Computed values

When the initial uptake of tricarbonyl(trimethylenemethane)ruthenium after the inhibitor pyridine (100 Pa; a layer with a one-molecule gap in each cell wherever it stays) on pristine Mo(110) compared to a-SiO2 with a surface OH density of 4.1 per nm² (precursor pressure at the surface 10 Pa) is calculated with transition-state theory on rev-vdW-DF2//r2SCAN+rVV10 (no better than guessing on published processes) (remark: this method missed its lab check on sticking probabilities; first steps on ideal surfaces, not a film's selectivity; one patch of a glass that a learned potential made; the limits are for a further step that takes 1 s or no time; the reference surface relaxed to a lower form; the slab has a lower form; this approach missed its lab check on selectivity; uptake on Mo(110) is rough), the lower bound on log10(r_uptake on Mo(110) / r_uptake on SiO2) at 250 °C is -4.1, the lower bound on log10(r_uptake on Mo(110) / r_uptake on SiO2) at 350 °C is -3.7, the upper limit of log10 of the uptake rate on Mo(110) over that on SiO2 at 250 °C is -1.7 and the upper limit of log10 of the uptake rate on Mo(110) over that on SiO2 at 350 °C is 0.4.